We ran ωB97X-D3(BJ) on gaseous TaF3(NH2)⁺ (singlet, cation of: amidotrifluorotantalum) and found that its center-to-ligand Ta-F separation is 1.816 Å, its Ta-N internuclear distance is 1.898 Å, its F-Ta-F bond angle (min.) is 108 degrees, its widest angle at tantalum between two Ta–F bonds is 116 degrees, its smallest fluorine–tantalum–nitrogen angle is 107 degrees and its ∠(F–Ta–N)_max is 108 degrees. When the etch step (*Si)SiH2F + HF(g) → *SiH + SiH2F2(g) (HF breaking the last Si-Si back bond) on Si(111), with one H on each top Si atom (1.15 nm² cell) is calculated with RPBE//r²SCAN+rVV10 (remark: not checked against measurements), the adsorption energy before reaction (negative if bound) is -0.08 eV, the reaction energy from the separated reactants to the separated products is -1.34 eV, the ΔE_rxn (separated reactants → adsorbed products, before desorption) is -1.27 eV and the desorption energy (E_des) of the gas-phase product is -0.07 eV. When a single Si vacancy in the near-interface region of Si4O5N2 on (001)-oriented Si (Si side of interface 2, 0.6 Å in, 2×O + 2×Si bonding) is calculated with DFT-HSE06 (remark: one site in one model; the carrier is trapped on other atoms nearby; a charge may be bound only by the small cell), the net spin polarization N↑ − N↓ in charge state +1 is 1 μ_B, the min. O-Si distance across vacancy (charge state +1) is 1.57 Å and the largest atomic Hirshfeld spin population, on Si, charge state +1 is 0.49 μ_B. When a Zr atom (bonded to 7 O at 2.07 to 2.32 Å; 3.7 Å into the amorphous ZrO2 from the electrode's outer plane) in a stack of TiN(001)/a-ZrO2/TiN(001) MIM structure with 5.2 added oxygen atoms per nm² is calculated with DFT-r2SCAN (remark: one small model of the interface), the ground-state Bader charge of Zr is 2.67 e and the electron accumulation on the atom upon its core ionization, counted over bands within approx. 1 eV of the Fermi level is 0.34. We ran r²SCAN + T-matrix and Boltzmann transport on a Mg dopant on a Zn site in zinc(II) oxide (direction-averaged value for charge-neutral defects) (remark: this method missed its lab check) and found that its κ_ph (T = 300 K, n_def = 1 × 10¹⁷ cm⁻³) is 48.1 W/mK, its κ_L at 300 K with 1 × 10¹⁸ defects/cm³ is 48.0 W/mK, its κ_lat(300 K) at a defect concentration of 1×10¹⁹ cm⁻³ is 47.5 W/mK, its lattice contribution to the thermal conductivity at 300 K with 1 × 10²⁰ defects per cm³ is 43.2 W/mK and its lattice part of the thermal conductivity at 300 K with 1 × 10²¹ defects per cm³ is 27.3 W/mK. We ran PBE0-D3(BJ) on r²SCAN+rVV10 geometries on one NH3 molecule in organosilicate glass (SiCOH) with 25% of the bridging O atoms replaced by CH2 (Si32C16O48H32 supercell) (lowest-energy interstitial site of one cell, centre 2.35 Å from the nearest pristine host atom, shortest contact with the host H···O 2.16 Å) (remark: not checked against measurements; the glass is a bond-switching model) and found that its solution energy (relative to the free gas, negative if bound) is -0.50 eV. We ran LAK ΔSCF on r²SCAN geometries on a Zn atom (with a share of the trapped electrons; neighbours O at 1.97, 1.99 and 2.43 Å; nearest metal Zn at 2.42 Å; 3.52 Å from the defect) at interstitial H (charge -1; as a hydroxyl; nearest metals Zn at 2.6 Å, In at 2.7 Å, In at 2.7 Å, In at 2.8 Å and Zn at 3.0 Å) in amorphous In-Ga-Zn oxide (In:Ga:Zn = 2:1:2) (remark: not checked against measurements; a learned potential made the glass; metals trap two of the electrons, and in HSE06 such forms are almost never as stable as charge +1; includes a lasting rearrangement of the glass; without the cell's charged background, about 0.2 eV higher per unit of positive charge) and found that its Zn 2p BE shift vs. mean Zn BE of the defect-free film is 0.23 eV. We ran PBE0-D3(BJ)//ωB97X-D3(BJ) on neutral THF loss from gaseous SiF4(thf) upon electron attachment to give SiF4⁻ (thf: tetrahydrofuran) (remark: not checked against measurements) and found that its thermochemical threshold at 0 K is 0.44 eV. We ran optB88-vdW//rev-vdW-DF2 on tantalum–N(CH3)2 fragment on the Al-terminated Al3Ta(110) surface (remark: the same calculation in rev-vdW-DF2 missed its lab check) and found that its energy of formation from Ta(s), CH4(g), NH3(g) and H2(g) is 2.32 eV. We ran rev-vdW-DF2//r²SCAN+rVV10 on the etch step *NbF + *F → NbF2(g) (the Nb is an adatom, and takes F from the terrace) on Nb(110) with 0.8 F per nm² on its terrace (1.23 nm² cell) (remark: not checked against measurements; a higher saddle may lie on the way; the open-shell product is less sure) and found that its overall barrier including desorption (largest rise from any state to a later one) is 4.59 eV. When an O atom (in CHCl2HfO2; bonded to C and Hf; one of 2 alike) of the adsorbed product of the step O-HfCl3* + HCOOH → O-HfCl2(O2CH)* + HCl (earlier: HfCl4 binds at O-H and loses Cl as HCl) on (101)-oriented α-cristobalite SiO2 with a single-silanol surface concentration of 4.9 × 10¹⁴ cm⁻² (0.61 nm⁻² coverage) is calculated with PBEsol ΔSCF on r²SCAN+rVV10 geometries (remark: not checked against measurements; the product may have lower forms), the ΔE_B(O 1s) relative to C-bonded O in HCOOH gas is -0.43 eV. When the transition state of the gas-phase protolysis Pt(CH3)2(CO)2 + HCl → Pt(CH3)Cl(CO)2 + CH4 (singlet path) is calculated with ωB97X-D3(BJ), the length of the forming H–C bond is 1.34 Å and the Mayer bond order (MBO) of the H–C bond being formed is 0.41. When H2O adsorbed on a full inhibitor layer of 3-hexyne (bound by hexyne + H* → C6H11*; 2.7 per nm²) on amorphous TiO2 with 4.1×10¹⁴ OH/cm² (1.46 nm² periodic slab, gas held at 10 Pa) is calculated with transition-state theory on HSE06-D3(BJ)//r²SCAN+rVV10 (remark: r2SCAN+rVV10 missed its lab check on layers' densities and losses; one patch of a glass that a learned potential made), the log10(equilibrium coverage) of the molecularly adsorbed species at 250 °C, as a fraction of sites and with reactions neglected is -5.0. We ran optB88-vdW//rev-vdW-DF2 on the conversion of adsorbed Sc(C2H5)Cl2 and adsorbed hydrogen into adsorbed ScCl2 and adsorbed C2H6 on Al/Sc-terminated Al3Sc(111) (remark: the same calculation in rev-vdW-DF2 missed its lab check) and found that its reaction barrier referenced to the separately adsorbed reactants is 1.34 eV. When an Zr atom inserted into amorphous Ru50Ta50 (initially placed in the largest voids and relaxed, averaged over sites) is calculated with PBEsol on r²SCAN geometries (remark: the same calculation in r2SCAN missed its lab check; a learned potential made the glass; some hops end in hardly any well; single hops understate the barrier to diffusion), the single-hop diffusion barrier, easiest hop is 1.79 eV. When a rutile TiO2 supercell (8 formula units) containing 1 oxygen vacancy and 2 Lu substituting for Ti (lowest-energy configuration found, relaxed at zero stress, space group Imm2, ideal rutile axes a ≤ b, single domain, clamped, 0 K) is calculated with DFT (LDA) (remark: the same calculation in r2SCAN+rVV10 missed its lab check; undoped rutile TiO2 comes out much too soft), the smallest principal component of the static permittivity tensor is 15.1, the principal static dielectric constant ε_2 (ε_1 ≤ ε_2 ≤ ε_3) is 36.2 and the largest principal zero-frequency dielectric constant is 45.0. We ran binary-encounter-Bethe (BEB) theory on Hartree-Fock orbitals with an ωB97M-V threshold on gaseous MoH2Cl (name: chlorodihydridomolybdenum) (remark: not checked against measurements; Hartree-Fock's electronic state may differ from DFT's) and found that its total electron-impact ionization cross section at the peak is 8.99 Å² and its energy of the electron-impact ionisation cross-section maximum is 69 eV. We ran r²SCAN with spin–orbit coupling on CsCl-type LiPd in Pm-3m (r2SCAN structure) and found that its ballistic-limit conductance per cross-sectional area, current crossing the (001) plane is 0.698 ×10¹⁵ S/m², its ballistic-limit conductance per cross-sectional area, current crossing the (110) plane is 0.728 ×10¹⁵ S/m² and its ballistic-limit conductance per cross-sectional area, current crossing the (111) plane is 0.772 ×10¹⁵ S/m². When an O atom (bonded to 2 In, 1 Ga and 1 Zn at 1.87 to 2.30 Å) in a-InGaZnO4 (low density, 4.75 g/cc) (defect-free, melt-quenched sample 2) is calculated with LAK on r²SCAN geometries (remark: such values missed their lab check; a learned potential made the glass), the nuclear quadrupole coupling constant C_Q of ¹⁷O is -2.12 MHz. When the gas-phase reaction Hf(OEt)4 → HfH(OEt)3 + MeCHO is calculated with r²SCAN-D4//ωB97M-V (remark: not checked against measurements; the saddle lies below the separated products), the single-step enthalpy barrier at 298 K is 194.6 kJ mol⁻¹. When a Ga atom (bonded to 5 O; to 4 O without the defect; 3.98 Å from the defect) at an O vacancy (charge +2; the missing O was bonded to 1 In and 2 Zn; nearest metals Zn at 2.2 Å, Zn at 2.3 Å, In at 2.4 Å, Zn at 3.1 Å and In at 3.1 Å) in In-Ga-Zn oxide (amorphous, 2:1:3 metal atomic ratio) is calculated with DFT-r2SCAN (remark: not checked against measurements; a learned potential made the glass; without the cell's charged background, about 0.2 eV higher per unit of positive charge; with the core hole its sign may differ), the initial-state Ga 1s core-level shift (CLS) from the mean Ga binding energy in the defect-free film is -0.34 eV and the defect-induced initial-state shift in the Ga 1s binding energy of the same atom is -0.15 eV. When an O vacancy with added 2 H near the interface of SiO2 on the polar faces of 4H-SiC (0.9 Å from interface 1 on the amorphous SiO2 side, Si-face (0001) 4H-SiC/SiO2 interface) is calculated with DFT-r2SCAN (remark: one site in one model; not checked against measurements), the E_bind(2 H) referenced to free atoms, positive for binding, q = +1 for both initial and final states is 4.63 eV, the E_bind(2 H) referenced to free atoms, positive for binding, q = 0 for both initial and final states is 4.74 eV, the binding energy (positive if bound) relative to 2 free H atoms (Fermi level at mid-gap of 4H-SiC) is 4.74 eV and the binding energy (positive if bound) relative to 2 free H atoms (Fermi level at the CBM of 4H-SiC) is 4.74 eV. When a Si antisite on the Ta site in hexagonal tantalum disilicide in P6_222 is calculated with RPBE + dilute-defect thermodynamics with r²SCAN vibrations (remark: not checked against measurements), the log₁₀ of the thermal-equilibrium defect concentration per lattice site at 400 °C at exact stoichiometry is -21.2, the lg c_d at thermal equilibrium, 400 °C, +0.2 at.% Si off stoichiometry, c_d per lattice site is -5.3 and the lg c_d at thermal equilibrium, 400 °C, +0.2 at.% Ta off stoichiometry, c_d per lattice site is -39.9. When subsurface O_i in IrSi(011) (Si termination) (axes b < a < c, the most weakly bound atom of an adsorbed layer of 5.1 O atoms/nm² (4 per cell), with the others left on the surface, most stable site 2.15 to 4.3 Å deep) is calculated with BEEF-vdW on rescaled rev-vdW-DF2 geometries (remark: the same calculation in rev-vdW-DF2 missed its lab check on pure metals; the layer reconstructs the surface, and other reconstructions may be lower; a whole plane shifted sideways, so it may depend on the slab's size; metastable, as a structure with another adatom moved lies lower; reference state: metastable, as a structure with a displaced host atom lies lower), the energy with respect to surface-adsorbed O is 1.98 eV. When thermal atomic layer deposition of CoSi2 on the silicon-terminated (111) surface of CoSi2 from Co(TMEDA)Cl2 followed by SiH3CH3 (doses: 10 Pa for 2 s then 100 Pa for 10 s, with 5 s purges, tmeda: tetramethylethylenediamine) is calculated with a mean-field microkinetic model on rev-vdW-DF2 (worse than guessing on published processes) (remark: this model missed its lab check; growth from the precursor alone may be false; the precursor already loosens a ligand as it lands; the model has no sink for the precursor's carbon, so any that stays limits growth; no sign that the precursor is stable; some by-products' volatility is assumed; saturation is unsure, as dense layers rebuild the surface; the precursor may go on decomposing, so the real window may end far lower; a dose's limit may be the assumed depth at some temperatures), the ALD process window, max. temperature (50–400 °C scanned) is 400 °C. We ran transition-state theory with Eckart tunneling on PW6B95-D3(BJ)//ωB97X-D3(BJ) on the gas-phase ligand exchange TaI5 + AlH3 → TaHI4 + AlH2I (remark: not checked against measurements; in ωB97M-V at 300 °C it's limited by collisions, so only an upper bound; overstated, as the saddle lies below the reactants) and found that its log₁₀[k_∞(100 °C)/(cm³ molec⁻¹ s⁻¹)] is -9.4, its log₁₀[k_∞(200 °C)/(cm³ molec⁻¹ s⁻¹)] is -9.3, its log₁₀[k_∞(300 °C)/(cm³ molec⁻¹ s⁻¹)] is -9.3 and its log₁₀[k_∞(400 °C)/(cm³ molec⁻¹ s⁻¹)] is -9.3. When the aqueous equilibrium [MoO2(C4H5O6)(OH)(H2O)] ⇌ [MoO2(C4H4O6)(OH)(H2O)]⁻ + H⁺ (ligand, in any protonation state: L-tartrate) is calculated with ωB97M-V/C-PCM//B3LYP-D4 with no outer waters and a literature proton hydration energy (remark: the same calculation in ωB97M-V/SMD missed its lab check), the pK_a at 25 °C is -4.9. We ran transition-state theory on rev-vdW-DF2//r²SCAN+rVV10 on the reaction Ru(EtCp)(NC4H4) → Ru(EtCp)* + NC4H4* (Ru(EtCp)(NC4H4) = (ethylcyclopentadienyl)(pyrrolyl)ruthenium) at a full inhibitor layer of bis(dimethylamino)dimethylsilane (bound by SiMe2(NMe2)2 → SiC6H17N2* + ½ H2; 1.9 per nm²) on clean Ru(0001) (1.57 nm² periodic slab, gas held at 10 Pa) (remark: not checked against measurements; from a constrained structure, not a true saddle; the inhibitors move aside, over an unknown barrier; the top may be a constrained point on the way into the layer; with estimated vibrations) and found that its log10 of the rate constant from the adsorbed state in s⁻¹ at 250 °C is -2.5. When rutile GeO2 in P42/mnm is calculated with DFT-r2SCAN, the separation between the germanium atom and each of its 4 nearest oxygen atoms is 1.89 Å, the force constant k of the Ge–O stretch (4 nearest O atoms) is 8.7 eV/Å², the interatomic distance r between Ge and its 5th–6th closest O atoms is 1.91 Å and the bond-stretching force constant k between Ge and its 5th through 6th closest O atoms is 6.1 eV/Å². When the reaction H* + H* → H2(g) (recombinative desorption) at two neighbouring top atoms (Ge-H and Ge-H) on Ge(111) surface with H termination (in-plane supercell area 1.25 nm²) is calculated with r²SCAN+rVV10 (remark: not checked against measurements), the overall reaction energy, products separated is 1.65 eV, the pre-desorption reaction energy (to adsorbed products) is 1.62 eV and the E_des of the gaseous product is 0.02 eV. When a free-standing (101) slab of polar orthorhombic (Pca21) HfO2 with 8 cation layers (polar c axis, coverage of 1 NH3 per 36 Å² on each face) is calculated with PBEsol on r²SCAN+rVV10 geometries (remark: not checked against measurements; includes the effect of the field from its faces' net charge; it may have no barrier to the lower form; only metastable), the slab energy in excess of the bulk crystal and free NH3 at 0 K, divided by the total area of both surfaces is 1.232 J/m2, the E_form from bulk monoclinic P21/c and free molecular NH3 at 0 K is 409.8 meV per cation and the [E(slab + n NH3) − E(bare slab) − n E(NH3)]/n is -1.676 eV. When the aqueous cleavage of the Al-O bond of Al(OH)2(H2O)-OSi(OH)3 (a cluster model of a silicate of Al) by HO2⁻ (keeping its O-O bond) (plus 3 explicit H2O, etchant conc. 1 M, route beginning with attachment of the incoming group to the metal) is calculated with LC-ωPBE-D3(BJ)/SMD//B3LYP-D4 (remark: this method missed its lab check; the change with temperature is unreliable; the metal has fewer neighbors than in many solids, so may react far more easily than its film; the metal may hold too few waters; ωB97M-V's barriers on metals are below measured ones; forms with a further bridge, which can be much lower, were left out), the base-10 logarithm of the per-bond Eyring rate in s⁻¹ at 80 °C and an etchant concentration of 1 mol L⁻¹ is 2.7.